KPt₂Te₃ in R3̄m was studied in r2SCAN+rVV10, where its mean Bader basin volume (K) equals 22.2 Å³, its mean Bader basin volume (Pt) equals 24.4 Å³ and its mean Bader basin volume (Te) equals 35.0 Å³.
Bi₄Pd₃ in C2/m was studied in r2SCAN, where its mean Bader basin volume (Pd) equals 19.4 Å³ and its mean Bader basin volume (Bi) equals 26.9 Å³.
Within r2SCAN, Ni6IrPd in P4/mmm is found to have a mean Bader basin volume (Ni) of 10.5 Å³, a mean Bader basin volume (Ir) of 16.1 Å³ and a mean Bader basin volume (Pd) of 14.8 Å³.
O₃Rb₃Ru in Cmcm was studied in r2SCAN, where its mean Bader basin volume (Rb) equals 26.6 Å³, its mean Bader basin volume (Ru) equals 23.6 Å³ and its mean Bader basin volume (O) equals 17.8 Å³.
Within r2SCAN, AuBaF₆ in C2/m is found to have a mean Bader basin volume (Ba) of 26.1 Å³, a mean Bader basin volume (Au) of 13.7 Å³ and a mean Bader basin volume (F) of 15.6 Å³.
HgGeI4 in C2/m was studied in r2SCAN+rVV10, where its mean Bader basin volume (Hg) equals 22.8 Å³, its mean Bader basin volume (Ge) equals 19.2 Å³ and its mean Bader basin volume (I) equals 43.1 Å³.
O₆ScSnTa in P4₂nm was studied in r2SCAN, where its mean Bader basin volume (Sc) equals 8.4 Å³, its mean Bader basin volume (Sn) equals 9.8 Å³, its mean Bader basin volume (Ta) equals 9.0 Å³ and its mean Bader basin volume (O) equals 13.4 Å³.
Within r2SCAN+U, NaPuO(AsO4) in C2/c is found to have a mean Bader basin volume (Na) of 9.9 Å³, a mean Bader basin volume (Pu) of 16.5 Å³, a mean Bader basin volume (As) of 7.9 Å³ and a mean Bader basin volume (O) of 17.6 Å³.
O₇Rb₃ScSi₂ in P6₃/mmc was studied in r2SCAN, where its mean Bader basin volume (Rb) equals 23.7 Å³, its mean Bader basin volume (Sc) equals 8.6 Å³, its mean Bader basin volume (Si) equals 2.8 Å³ and its mean Bader basin volume (O) equals 15.5 Å³.
Within r2SCAN, Ag₃KNa₂P₂ in R3̄m is found to have a mean Bader basin volume (K) of 22.1 Å³, a mean Bader basin volume (Na) of 10.6 Å³, a mean Bader basin volume (Ag) of 24.5 Å³ and a mean Bader basin volume (P) of 34.1 Å³.
Within r2SCAN+rVV10, K2PbUTe4 in P2/m is found to have a mean Bader basin volume (K) of 22.7 Å³, a mean Bader basin volume (Pb) of 27.7 Å³, a mean Bader basin volume (U) of 23.4 Å³ and a mean Bader basin volume (Te) of 49.5 Å³.
Within r2SCAN, Mg₄Pt₁₅Zr in P4/mmm is found to have a mean Bader basin volume (Mg) of 4.9 Å³, a mean Bader basin volume (Zr) of 11.2 Å³ and a mean Bader basin volume (Pt) of 18.4 Å³.
CuGeHo₃S₇ in P6₃ was studied in r2SCAN, where its mean Bader basin volume (Ho) equals 15.2 Å³, its mean Bader basin volume (Cu) equals 12.8 Å³, its mean Bader basin volume (Ge) equals 11.7 Å³ and its mean Bader basin volume (S) equals 24.5 Å³.
Within r2SCAN+rVV10, GaI₃NaTl in P2₁/m is found to have a mean Bader basin volume (Na) of 10.0 Å³, a mean Bader basin volume (Tl) of 31.8 Å³, a mean Bader basin volume (Ga) of 20.8 Å³ and a mean Bader basin volume (I) of 49.6 Å³.
Within r2SCAN+rVV10, As₃La₄ in R3̄m is found to have a mean Bader basin volume (La) of 29.8 Å³ and a mean Bader basin volume (As) of 35.7 Å³.
Sr5Ni4Zn in C2/m was studied in r2SCAN, where its mean Bader basin volume (Sr) equals 31.1 Å³, its mean Bader basin volume (Ni) equals 28.0 Å³ and its mean Bader basin volume (Zn) equals 19.3 Å³.